Computed values

crystal & symmetry & theory & volume [Å³ per atom] \\
\hline
hexagonal Ni$_3$GeTe$_2$ & P6$_3$/mmc & r2SCAN+rVV10 & 18 \\